Simulation summary

formula	space group	system	functional	remark	result
Ag2SnSiTe4	Fmm2	neutral Sn interstitial, 32-atom cell	RS-DDH	-	computed widest gap near the Fermi level 0.666 eV; computed gap between filled and empty levels 0.666 eV
MgS3Sr2	P-3m1, no. 164	(10-10)-oriented surface, film 10.5 angstroms in thickness	HSE06	-	computed smallest direct gap 2.423 eV
GeNb4Se8	F-43m, no. 216	(001)-oriented surface, film 5.2 angstroms in thickness	r²SCAN	-	work function 4.89 eV
CsGdS2	R-3m, no. 166	Ba dopant on a Cs site, substituted fraction x = 1/7	r²SCAN	doubtful	net spin moment of the cell 49.78 μB; largest spin moment on one atom 6.793 μB
MoSTe	P3m1, no. 156	-	M06-2X	doubtful	computed widest gap near the Fermi level 2.451 eV; computed gap between filled and empty levels 2.451 eV
MoRhTi3	Cmcm, no. 63	-	PET-MAD-S 1.6 (machine-learned potential)	-	shear modulus (Hill average) 63.98 GPa; Young's modulus (Hill average) 167.7 GPa; Poisson's ratio (Hill average) 0.310; longitudinal speed of sound in a polycrystal 5.658 km/s; transverse speed of sound in a polycrystal 2.967 km/s; elastic Debye temperature 395.0 K
OSbYZn	P4/nmm, no. 129	-	PBEsol	-	computed band gap 0.18 eV
Ga7Te10	R32, no. 155	Cl dopant on a Te site (site 1 of 5), substituted fraction x = 1/20	rev-vdW-DF2	doubtful: it includes the strain energy of another functional's geometry	substitution energy -0.48 eV
MgO8S2Sr	R-3, no. 148	F dopant on an O site (3-fold site), substituted fraction x = 1/24	r2SCAN+D3(BJ)-ATM	doubtful: it includes the strain energy of another functional's geometry	substitution energy 1.32 eV
CoPdTi4	P4/mmm, no. 123	(110)-oriented surface, film 8.5 angstroms in thickness	r2SCAN+rVV10	-	work function 4.05 eV
Pt3Ru4	I4/mmm, no. 139	(110)-oriented surface, film 7.6 angstroms in thickness	PBEsol	-	density of states within about 0.2 eV of the Fermi level 1.185 states/eV per atom
Hf3Pd4Bi2Sb2	Fmm2	neutral Pd vacancy, 33-atom cell, from the pure elements	PBEsol	-	formation energy 1.94 eV